| crystal | space group | case | theory | remark | log10 of the vacancies per host atom needed to trap half of the B (100 °C) | log10 of the vacancies per host atom needed to trap half of the B (400 °C) | log10 of the vacancies per host atom needed to trap half of the B (800 °C) |
|---|---|---|---|---|---|---|---|
| dititanium nitride (Ti₂N) | No. 136 | V_N–B complex | RPBE on rescaled r2SCAN geometries | not checked against measurements | -25.0 | -13.6 | -8.3 |
| VSi2 | P6222 | B trapped at a vacancy of Si | PBEsol on rescaled r2SCAN geometries | not checked against measurements | -34.8 | -19.9 | -13.0 |